We ran PET-MAD-S 1.6 (machine-learned potential) on Ba2CN2Br2 (C2/m, no. 12) and found that its formation energy is -1.76 eV per atom. We ran HSE06 hybrid DFT on Fe substituting for Pd (next to 3 Au, 5 Mg and 4 Pd) in Mg4Pd5Au4 (P-1) (1 in 10) and found that its density of states within about 0.4 eV of the Fermi level is 0.277 states/eV per atom, its spin polarisation near the Fermi level is -2.56 %, its net spin moment of the cell is 3.586 μB and its largest spin moment on one atom is 3.555 μB. We ran HSE06 hybrid DFT on the (110) surface of FeRhPd (P4/nmm) (5.7 Å film) (remark: doubtful) and found that its work function is 4.62 eV. When Pt5Sn2 (P4/mmm, no. 123) is calculated with GGA-PBEsol, the density of states within about 0.4 eV of the Fermi level is 0.271 states/eV per atom, the shear modulus (Hill average) is 68.18 GPa, the Young's modulus (Hill average) is 183.6 GPa, the elastic constant C11 is 265.0 GPa, the elastic constant C12 is 165.6 GPa and the elastic constant C13 is 168.7 GPa. When Zr_Hf in HfAsP (P4/nmm, no. 129) (substituted fraction x = 1/8) is calculated with SevenNet-l3i5 (machine-learned potential), the substitution energy is -0.17 eV. We ran MS1 on the (010) surface of MgBeCd2Te4 (Cm) (4.4 Å film) and found that its ionization potential is 5.73 eV. We ran r2SCAN+SOC on Si_As in CaPd2PAs (I4mm, no. 107) (substituted fraction x = 1/9) and found that its density of states within about 0.4 eV of the Fermi level is 0.385 states/eV per atom. When Ta2NbWC2 (11-20) (P3m1, no. 156) (9.3 Å thick layer) is calculated with GGA-PBEsol, the surface energy is 3.74 J/m².